DFT results

1. calcite-type InBO3 (R-3c, No. 167): a fit to the RPA's screening (on r2SCAN's bands) inverse range of the screening 1.47 Å⁻¹
2. RbHfF5 (Cmce, No. 64): a fit to the RPA's screening (on r2SCAN's bands) inverse range of the screening 1.43 Å⁻¹
3. CaMg2Bi2 (P-3m1, No. 164): a fit to the RPA's screening (on r2SCAN's bands) inverse range of the screening 1.10 Å⁻¹
4. Mg2Ga2SeS4 (P-3m1): a fit to the RPA's screening (on r2SCAN's bands) inverse range of the screening 1.25 Å⁻¹
5. Mg3Mo2O9 (P2_1/m, No. 11): a fit to the RPA's screening (on r2SCAN's bands) inverse range of the screening 1.31 Å⁻¹
6. Ag2SiP2 (I-42d, No. 122): a fit to the RPA's screening (on r2SCAN's bands) inverse range of the screening 1.32 Å⁻¹
7. YTa3O9 (P2_1/m, No. 11): a fit to the RPA's screening (on r2SCAN's bands) inverse range of the screening 1.39 Å⁻¹
8. Ge4Se9 (Pca2_1, No. 29): a fit to the RPA's screening (on r2SCAN's bands) inverse range of the screening 1.15 Å⁻¹
9. monoclinic Ga2O3: a fit to the RPA's screening (on r2SCAN's bands) inverse range of the screening 1.46 Å⁻¹
10. RbCOF3 (P2_1/c, No. 14): a fit to the RPA's screening (on r2SCAN's bands) inverse range of the screening 1.44 Å⁻¹
11. BaZnAsF (P4/nmm, No. 129): a fit to the RPA's screening (on r2SCAN's bands) inverse range of the screening 1.23 Å⁻¹
12. walstromite (BaCa2Si3O9): a fit to the RPA's screening (on r2SCAN's bands) inverse range of the screening 1.42 Å⁻¹
13. InNb3O9 (P21): a fit to the RPA's screening (on r2SCAN's bands) inverse range of the screening 1.40 Å⁻¹
14. Bi3InS6 (R3m, No. 160): a fit to the RPA's screening (on r2SCAN's bands) inverse range of the screening 1.22 Å⁻¹
15. CdIn2Se4 (I-42m, No. 121): a fit to the RPA's screening (on r2SCAN's bands) inverse range of the screening 1.17 Å⁻¹
16. AgZnGaTe3 (Cm): a fit to the RPA's screening (on r2SCAN's bands) inverse range of the screening 1.16 Å⁻¹